Computed values

CCSD(T)//ωB97X-D3(BJ) gives the dissociation of CoH₂F into CoH₂ and F in the gas phase (remark: not checked against measurements; some of this molecule's thresholds have a large triples correction; a ground state's spin is unsure; a species has a lower, rearranged form) a bond dissociation energy (BDE) at 0 K of 3.59 eV.

PBE0-D3(BJ)//ωB97X-D3(BJ) gives the gas-phase dissociative electron attachment e⁻ + GeH3(NMe2) → GeH2(NMe2)⁻ + H (remark: not checked against measurements) a thermodynamic threshold energy at 0 K of 1.77 eV.

B2GP-PLYP-D3(BJ)//ωB97X-D3(BJ) predicts that the gas-phase dissociative ionization e⁻ + Hf(EtCp)(NMe2)2 → Hf(NMe2)2 + EtCp⁺ + 2 e⁻ (remark: not checked against measurements; a ground state's spin is unsure) has a thermodynamic threshold energy at 0 K of 12.14 eV.

PBEsol gives a 2-atom Co cluster on θ-TaN(0001), with a full layer of NH in the places of the next N (lowest form found, unreacted with the surface) (remark: the same calculation in r2SCAN+rVV10 missed its lab check; rests on an intact structure that is metastable against reacting with the surface; an idealized termination) an Eb = [n E_adatom/slab − E_cluster/slab − (n − 1) E_slab]/n of -0.48 eV, an E_(N−1) + E1 − EN (adsorbed clusters and isolated adatom) of -0.96 eV, an energy per atom above the bulk-metal reference of 2.69 eV and a mean adsorption energy per atom relative to free atoms (positive = exothermic) of 3.13 eV.

B2GP-PLYP-D3(BJ)//ωB97X-D3(BJ) gives the gas-phase ion-pair formation e⁻ + TiF4(PMe3) → TiF3(PMe3)⁺ + F⁻ + e⁻ (remark: not checked against measurements) a thermodynamic threshold energy at 0 K of 8.46 eV.

PBEsol (partly with r²SCAN force constants) + T-matrix and Boltzmann transport gives a palladium dopant on a germanium site (PdGe) in zinc-blende GeSi (ordered model, neutral) (remark: the same calculation in r2SCAN missed its lab check; rough, as its electronic state depends on the k-points; the real, disordered material conducts heat much less well; the force constants are rough) a kL (300 K, defect conc. 1e17 cm⁻³) of 106 W/m·K, a lattice thermal conductivity at 300 K for a defect concentration of 1 × 10¹⁸ cm⁻³ of 94.2 W/m·K, a 300 K lattice thermal conductivity at a defect density of 1E19 cm-3 of 60.6 W/m·K and a κL at 300 K with 1 × 10²⁰ defects/cm³ of 23.9 W/m·K.

r²SCAN+rVV10 predicts that one Cu atom on free-standing graphene with a Stone-Wales defect (remark: this method missed its lab check) has a binding strength at the deepest site, measured from the isolated atom (positive if bound) of 0.97 eV, an ETS − E_free atom for penetration through the sheet of 3.34 eV, an E_f at the lowest-energy site (μ_Cu = bulk Cu) of 3.16 eV, an energy at the through-sheet saddle point with respect to bulk copper of 7.48 eV, an energy at the most stable site relative to an adatom on the pristine sheet of -0.35 eV and an ETS for penetration vs. adatom on the pristine sheet of 3.97 eV.

r²SCAN+rVV10 gives Te-substituted Pbca Hf₀.₅Zr₀.₅O₂ (antipolar orthorhombic), Te/(all cations) = 6.25% (stress-free, one quasi-random Hf15Zr15Te2O64 cell) an effective coordination number of oxygen of 3.4 and a mean bond length around O of 2.140 Å.

r²SCAN with semicore states predicts that a Ga atom (bonded to 4 O at 1.82 to 1.85 Å) in amorphous In-Ga-Zn oxide (In:Ga:Zn = 1:3:2) (defect-free, quenched sample 3) (remark: such values missed their lab check; a learned potential made the glass) has a gallium-71 quadrupolar coupling C_Q of 11.8 MHz.

transition-state theory on r²SCAN+rVV10 (no better than guessing on published processes) predicts that the initial uptake of bis(ethylcyclopentadienyl)ruthenium after the inhibitor butanal (100 Pa; a layer with a one-molecule gap in each cell wherever it stays) on pristine TiN(100) compared to amorphous Si₃N₄ bearing NH₂ (4.3 nm⁻²) and NH (4.3 nm⁻²) (precursor at 10 Pa) (remark: this method missed its lab check on sticking probabilities; first steps on ideal surfaces, not a film's selectivity; one patch of a glass that a learned potential made; the slab has a lower form; this approach missed its lab check on selectivity; uptake on Si3N4 is rough; uptake on TiN(100) is rough) has a log10 of the uptake rate on TiN(100) over that on Si₃N₄ at 150 °C of 0.9, a log10 of the uptake rate on TiN(100) over that on Si₃N₄ at 250 °C of 0.8 and a log10 of the uptake rate on TiN(100) over that on Si₃N₄ at 350 °C of 0.8.

PBE0-D3(BJ)//ωB97X-D3(BJ) gives gas-phase dissociative attachment (e + Se(SiH₃) → SiH₃ + Se⁻) (remark: not checked against measurements) a thermodynamic threshold energy at 0 K of 1.18 eV.

harmonic transition-state theory on RPBE//rev-vdW-DF2 gives the reaction CH3NH2* → CH3* + NH2* on Al-terminated RuAl(100) (remark: the program warned about an electronic state) a log10 kf(200 °C) in s⁻¹ of -4.2, a log10 kf(300 °C) in s⁻¹ of -1.1 and a log10 kf(400 °C) in s⁻¹ of 1.1.

r²SCAN+rVV10 predicts that a full inhibitor layer of tris(dimethylamino)(methyl)silane (bound by SiMe(NMe2)3 → SiC5H15N2* + C2H6N*) on bare tungsten(110) (1.48 nm² cell, 1.3 molecules per nm²) has a surface work function of 2.82 eV.

ωB97M-V with measured sublimation enthalpies predicts that the reaction MoH2Cp2(g) + 10 H2O(g) → Mo(s) + 10 CO(g) + 16 H2(g) (remark: this method missed its lab check) has an enthalpy change of the reaction at 298 K of 10.87 eV.

LAK ΔSCF on r²SCAN geometries predicts that a Zn atom (with a share of the trapped electrons; neighbours O at 2.13, 2.15, 2.17 and 2.18 Å; nearest metal In at 2.64 Å; 2.59 Å from the defect) at interstitial H (charge -1; as a hydroxyl; nearest metals Ga at 2.5 Å, Ga at 2.6 Å, Zn at 2.6 Å, Ga at 2.8 Å and Zn at 2.9 Å) in amorphous phase of InGaZnO₄ (270 K/ps quench) (remark: not checked against measurements; a learned potential made the glass; it may ionize in a larger cell; metals trap two of the electrons, and in HSE06 such forms are almost never as stable as charge +1; without the cell's charged background, about 0.2 eV higher per unit of positive charge) has a core-electron binding energy shift ΔCEBE of Zn 2p from the Zn mean in the defect-free film of 0.17 eV.

r²SCAN gives interstitial fluorine in amorphous In₂O₃ (at a site where it rests at charge -1 as a fluoride ion, with F bonded to In at 2.24 Å, In at 2.40 Å, In at 2.41 Å, In at 2.58 Å, Fermi level at the conduction band minimum, against ½F2) (remark: a learned potential made the glass; not checked against measurements; one site in one model) an energy of formation for charge state -1 of -3.31 eV.

rev-vdW-DF2 gives the surface reaction CH₂CHCHC(a) → CHCHCHC(a) + H(a) on the Si termination of TiSi(210) (unit cell axes b < c < a) a length of the breaking C-H bond in the transition state of 1.45 Å, a ν_imag of the transition state (magnitude, slab frozen) of 796 1/cm, a net Bader charge of the adsorbate at the transition state of -2.21 e and a zero-point energy correction to the forward activation energy of -0.12 eV.

r²SCAN+rVV10 predicts that a NaCl-type SrO–BaO superlattice with (110) orientation (3 and 1 cation planes in turn, stress-free, space group Pmmm) (remark: not checked against measurements) has an O weight at the valence band maximum (VBM) of 0.87, a Ba weight at the valence band maximum (VBM) of 0.12, a normalised weight w_Sr at the conduction band edge of 0.76 and a normalised weight w_Ba at the conduction band edge of 0.22.

ωB97M-V//ωB97X-D3(BJ) predicts that the post-reaction complex of the ligand exchange Al(CH₃)₂Cl + SiH₂Cl₂ → AlH(CH₃)Cl + SiHCl₂CH₃ in the gas phase (singlet) (remark: not checked against measurements) has a H − H(separated reactants) at 298 K of -49.3 kJ/mol.

rev-vdW-DF2 predicts that the band of the O-H stretch of hydrogen-bonded OH bonded to two Al (one mode per cell) at the reacting site after the step O-MoF5* + H2O → O-MoF4(OH)* + HF (earlier: MoF6 binds at O-H and loses F as HF) on (0001)-oriented α-Al₂O₃ with a hydroxylated surface (15.3 bridging OH sites/nm²) (1.4 nm² cell) (remark: such values missed their lab check in r2SCAN+rVV10; the product may have lower forms) has a harmonic normal-mode frequency of 3600 1/cm.

r²SCAN+rVV10 predicts that the reaction Li* + F* + H(Me2amd)(g) → Li vacancy + Li(Me2amd)(g) + HF(g) (Me2amd = N,N'-dimethylacetamidinate) at a top Li atom (originally bonded to 5 F) on LiF surface with (100) orientation (1.18 nm² cell) (remark: this method missed its lab check on which materials etch) has a ΔE_rxn per atom removed (overall reaction) of 4.60 eV.

r²SCAN+rVV10//rev-vdW-DF2 predicts that Al(CH₃)₂Cl adsorbed on the Al/Ni-terminated (110) surface of NiAl precovered with Al at 12.8 nm⁻² (0.94 nm² cell) (remark: the same calculation in rev-vdW-DF2 missed its lab check on clean surfaces) has an Ead (negative = bound) of -1.25 eV and an adsorption energy penalty vs. the clean surface (positive = weaker binding) of 0.03 eV.

transition-state theory on HSE06-D3(BJ)//r²SCAN+rVV10 predicts that the reaction O-H* + HfCpCl3 → O-Hf(C5H5)Cl2* + HCl (HfCpCl3 = trichloro(cyclopentadienyl)hafnium) on OH-terminated a-MoO₃ (4.1 OH/nm²) as a model for molybdenum native oxide (1.46 nm² cell, gas at 10 Pa) (remark: not checked against measurements; one patch of a glass that a learned potential made) has an Ea for desorption of the gaseous product (Arrhenius, 250 °C) of 0.52 eV and a log10 of the desorption rate constant of the gaseous product in s⁻¹ at 250 °C of 11.0.

r²SCAN predicts that an O atom (bonded to 1 In, 1 Ga and 2 Zn; 3.31 Å from the defect) at interstitial H (charge -1; as H on metal; nearest metals In at 1.7 Å, Ga at 2.6 Å, Zn at 2.7 Å, Ga at 2.8 Å and Zn at 3.1 Å) in non-crystalline In–Ga–Zn oxide with [In]:[Ga]:[Zn] = 2:1:3 (remark: not checked against measurements; a learned potential made the glass; usually not the lowest form at this charge; includes a lasting rearrangement of the glass; without the cell's charged background, about 0.2 eV higher per unit of positive charge; with the core hole its sign may differ) has an initial-state O 1s core-level binding energy shift relative to the O average in the defect-free film of 0.33 eV and an O 1s BE shift (initial state only, same atom, defective minus pristine) of 0.22 eV.